First-principles data

WRh5 (space group Amm2) | r²SCAN | mean Bader charge on tungsten atoms: 0.97 e | mean Bader charge on rhodium atoms: -0.19 e
calcium ferrite-type CaAl2O4 (space group Pnma) | r²SCAN | mean Bader charge on calcium atoms: 1.54 e | mean Bader charge on aluminum atoms: 2.58 e | mean Bader charge on oxygen atoms: -1.67 e
Zr2Ti (space group Cmcm) | r²SCAN | mean Bader charge on zirconium atoms: -0.09 e | mean Bader charge on titanium atoms: 0.18 e
CaGa2 (space group Imma) | r²SCAN | mean Bader charge on calcium atoms: 1.33 e | mean Bader charge on gallium atoms: -0.67 e
C11H9CdN7O4 (space group P-1) | r2SCAN+rVV10 | mean Bader charge on cadmium atoms: 1.34 e | mean Bader charge on carbon atoms: 0.34 e | mean Bader charge on oxygen atoms: -0.64 e | mean Bader charge on nitrogen atoms: -0.53 e | mean Bader charge on hydrogen atoms: 0.13 e
Ba3BiSb (space group P21/c) | r2SCAN+rVV10 | mean Bader charge on barium atoms: 1.24 e | mean Bader charge on bismuth atoms: -1.86 e | mean Bader charge on antimony atoms: -1.86 e
Y3MgZn4 (space group R-3m) | r²SCAN | mean Bader charge on yttrium atoms: 1.48 e | mean Bader charge on magnesium atoms: 1.46 e | mean Bader charge on zinc atoms: -1.47 e
YbGaGe (space group P63/mmc) | r²SCAN | mean Bader charge on ytterbium atoms: 1.37 e | mean Bader charge on gallium atoms: -0.31 e | mean Bader charge on germanium atoms: -1.06 e
NiGa2Al6 (space group P-62m) | r²SCAN | mean Bader charge on nickel atoms: -4.18 e | mean Bader charge on gallium atoms: -1.85 e | mean Bader charge on aluminum atoms: 1.31 e
C7H9NO3 (space group P212121) | r2SCAN+rVV10 | mean Bader charge on carbon atoms: 0.17 e | mean Bader charge on hydrogen atoms: 0.07 e | mean Bader charge on oxygen atoms: -0.74 e | mean Bader charge on nitrogen atoms: 0.37 e
Mg2CoNiAs2 (space group Ibam) | r²SCAN | mean Bader charge on magnesium atoms: 1.62 e | mean Bader charge on cobalt atoms: -0.16 e | mean Bader charge on nickel atoms: -0.29 e | mean Bader charge on arsenic atoms: -1.40 e
GaSbS3 (space group Pnma) | r2SCAN+rVV10 | mean Bader charge on gallium atoms: 1.31 e | mean Bader charge on antimony atoms: 1.29 e | mean Bader charge on sulfur atoms: -0.87 e
Ca2MnO4 (space group I4/mmm) | r2SCAN+U | mean Bader charge on calcium atoms: 1.59 e | mean Bader charge on manganese atoms: 2.02 e | mean Bader charge on oxygen atoms: -1.30 e
La2PdCu3P4 (space group P-4m2) | r²SCAN | mean Bader charge on lanthanum atoms: 1.64 e | mean Bader charge on palladium atoms: -0.36 e | mean Bader charge on copper atoms: 0.15 e | mean Bader charge on phosphorus atoms: -0.84 e
Y2In3NpTe6 (space group C2/m) | r2SCAN+rVV10 | mean Bader charge on yttrium atoms: 1.83 e | mean Bader charge on indium atoms: 0.56 e | mean Bader charge on neptunium atoms: 1.62 e | mean Bader charge on tellurium atoms: -1.16 e
Zr4N (space group Cmce) | r²SCAN | mean Bader charge on zirconium atoms: 0.49 e | mean Bader charge on nitrogen atoms: -1.98 e
CuAg5Zn2 (space group Amm2) | r²SCAN | mean Bader charge on copper atoms: 0.04 e | mean Bader charge on silver atoms: -0.14 e | mean Bader charge on zinc atoms: 0.33 e
Nb2PtSe4S2 (space group C2/m) | r2SCAN+rVV10 | mean Bader charge on platinum atoms: 0.05 e | mean Bader charge on niobium atoms: 1.74 e | mean Bader charge on selenium atoms: -0.55 e | mean Bader charge on sulfur atoms: -0.67 e
Ni2Pd6Pt (space group C2/m) | r²SCAN | mean Bader charge on nickel atoms: 0.37 e | mean Bader charge on palladium atoms: -0.08 e | mean Bader charge on platinum atoms: -0.25 e
Si2(CN2)N2 (space group Aea2) | r²SCAN | mean Bader charge on silicon atoms: 3.24 e | mean Bader charge on carbon atoms: 2.01 e | mean Bader charge on nitrogen atoms: -2.12 e
Rb2USb2S6 (space group C2/m) | r2SCAN+rVV10 | mean Bader charge on rubidium atoms: 0.82 e | mean Bader charge on uranium atoms: 2.10 e | mean Bader charge on antimony atoms: 1.31 e | mean Bader charge on sulfur atoms: -1.06 e
LuRuGe (space group Pnma) | r²SCAN | mean Bader charge on lutetium atoms: 1.60 e | mean Bader charge on ruthenium atoms: -1.06 e | mean Bader charge on germanium atoms: -0.54 e
FeTi2(PO4)3 (space group R-3c) | r2SCAN+U | mean Bader charge on iron atoms: 1.58 e | mean Bader charge on titanium atoms: 2.34 e | mean Bader charge on phosphorus atoms: 3.91 e | mean Bader charge on oxygen atoms: -1.50 e
Ba2Pt3Ga5 (space group Ibam) | r²SCAN | mean Bader charge on barium atoms: 1.26 e | mean Bader charge on platinum atoms: -1.19 e | mean Bader charge on gallium atoms: 0.21 e